DFT results

[DD-PBE0 on HSE06 geometries] 4H-carborundum, aluminum incorporated on the silicon sublattice paired with chlorine incorporated on the carbon sublattice, 4H polytype, charge -1, spin 1/2, on the hexagonal site of C and the quasi-cubic site of Si, about C1 symmetry, nucleus: Si with 4 C at 1.88 to 1.90 Å and 1 Si at 2.63 Å, 2.63 Å from the atom with the most spin (remark: the isotropic part lacks core polarization): isotropic hyperfine interaction with the ²⁹Si nucleus = -14.6 MHz, axial component b of the ²⁹Si hyperfine tensor (A∥ = a + 2b) = -1.36 MHz
[DD-PBE0 on HSE06 geometries] c-elemental silicon, substitutional bismuth paired with substitutional tellurium, charge 0, spin 1/2, about C3v symmetry, nucleus: Si with 3 Si at 2.33 to 2.34 Å and 1 Te at 2.58 Å, with the most spin, mean of 3 alike (remark: probably depends on the cell's size; the isotropic part lacks core polarization): isotropic hyperfine interaction with the ²⁹Si nucleus = -8.15 MHz, axial component b of the ²⁹Si hyperfine tensor (A∥ = a + 2b) = -9.12 MHz
[DD-PBE0 on HSE06 geometries] beta-trisilicon tetranitride [P6_3/m, no. 176], carbon incorporated on the silicon sublattice paired with germanium incorporated on the silicon sublattice, charge +1, spin 1/2, about C1 symmetry, nucleus: Si with 4 N at 1.72 to 1.73 Å, 1.72 Å from the atom with the most spin (remark: the isotropic part lacks core polarization): isotropic hyperfine interaction with the ²⁹Si nucleus = 30.3 MHz, axial component b of the ²⁹Si hyperfine tensor (A∥ = a + 2b) = 0.70 MHz
[r2SCAN on HSE06 geometries] α-quartz silicon dioxide [P3_221, no. 154], nitrogen incorporated on the oxygen sublattice paired with sulfur incorporated on the oxygen sublattice, charge 0, spin 1/2, about C1 symmetry, nucleus: Si with 3 O at 1.61 to 1.62 Å and 1 N at 1.69 Å, 1.69 Å from the atom with the most spin (remark: the isotropic part lacks core polarization): isotropic hyperfine interaction with the ²⁹Si nucleus = 36.9 MHz, axial component b of the ²⁹Si hyperfine tensor (A∥ = a + 2b) = -0.79 MHz